Computed values

With revPBE, we obtain for the (11-20) surface of GaInO4Zn (R3m, no. 160) (8.4 Å film) (remark: doubtful: the cell's symmetry or starting geometry may have kept it from a lower structure) an E_vac − E_VBM of 5.9 eV.
With PBE, we obtain for Va_Cd^0 in CdMg2Te4Zn (P3m1, no. 156) (32-atom cell, from the pure elements) a defect formation energy of 2.6 eV.
Calculations on a neutral S vacancy (site 2 of 2) in WSSe (P-6m2) (36-atom cell, from the pure elements) with PBE+D3(BJ) yield a defect formation energy of 3.6 eV.
With PBE, we obtain for O_i^0 in BW2 (I4/mcm, no. 140) (under -2% of biaxial strain in the (001) plane, 24-atom cell) a largest atomic shift in the host crystal of 0.142 Å.
Calculations on a sheet of CdI2-type FeBr2 (P-3m1) (3 layers) with PBE yield a net magnetic moment μ of 1.3 Bohr magnetons per atom.
Calculations on N substituting for O (site 3 of 3) in BaSrNb2O6 (P4/mmm) (16.7% N) with PBEsol yield a cell parameter a of 4.045 Å, a length of lattice vector c of 8.096 Å, an average distance from the dopant site to its 2 nearest neighbors of 1.999 Å and an atomic volume change ΔΩ/Ω0 of 0.153 %.
Calculations on a neutral Te interstitial in Mo2STe3 (P3m1) (24-atom cell) with PBE (remark: doubtful) yield a total magnetic moment per cell of 0.106 Bohr magnetons and a highest spin magnetic moment among all atomic sites of 0.038 Bohr magnetons.
With PBEsol, we obtain for C2NZr3 (Immm, no. 71) (remark: doubtful: it includes the strain energy of another functional's geometry) a mixing enthalpy with respect to Fm-3m ZrN and Fm-3m ZrC of -44.16 meV atom⁻¹.
Calculations on W_Mo (site 1 of 2) in MoN (P63/mmc, no. 194) (1 in 16) with PBEsol yield an electronic DOS in a window of about ±0.4 eV centered on the Fermi energy of 0.407 states/eV per atom.
With PBE+D3(BJ), we obtain for the (001) surface of S (Cmmm) (7.7 Å film) an E_vac − EF of 4.8 eV. Experiment gives S (Fddd) a work function of 5.4 eV.
With HSE06@PBE, we obtain for the (100) surface of O4SZn (I-4, no. 82) (5.0 Å film) an electron affinity of 3.5 eV.
With r2SCAN+rVV10, we obtain for the (010) surface of CN2NbZr2 (Imm2, no. 44) (9.1 Å film) an electronic DOS in a window of about ±0.2 eV centered on the Fermi energy of 0.339 states/eV per atom.
Calculations on GeS8SiSn2 (C2, no. 5) with PBE yield a V/N of 27 A^3/atom.
Calculations on a sheet of HfSeTe (P3m1, no. 156) (4 layers) with PBE+D3(BJ) yield an average nearest-neighbor distance of 2.734 Å, a vertical height h between the lowest and highest atoms of 22.54 Å and a mean interlayer d-spacing of 6.385 Å.
Calculations on BaGe3 (R-3m) with PET-OMAD-S (machine-learned potential) yield a formation enthalpy of -0.3 eV atom⁻¹.
With PBE, we obtain for the (11-20) surface of Zn3S2Se (P3m1) (5.8 Å film) an E_vac − E_VBM of 5.9 eV.